Computed values

When FeHfO$_{9}$RuSr$_{3}$ (#156) is calculated with SCAN+rVV10 (remark: doubtful: it includes the strain energy of another functional's geometry), the mixing energy relative to Sr$_{3}$HfFe$_{2}$O$_{9}$ and Sr$_{3}$HfRu$_{2}$O$_{9}$ in the P$\bar{3}$m1 structure is 9.917 meV per atom.